## VMnP8 [C2]
r2SCAN+rVV10 results
formation energy: -0.4 eV/atom